First-principles data

Calculations on NaPO3 (P-1) with r²SCAN yield an elastic constant (C45) of 0.0 GPa, an elastic constant (C46) of 0.8 GPa and an elastic constant (C56) of -1.2 GPa.
With r2SCAN+U, we obtain for Ni2FeTi3(PO4)6 (R3) an elastic constant (C11) of 240 GPa, an elastic constant (C12) of 113 GPa, an elastic constant (C13) of 90.8 GPa, an elastic constant (C33) of 194 GPa, an elastic constant (C44) of 51.0 GPa and an elastic constant (C14) of -0.6 GPa.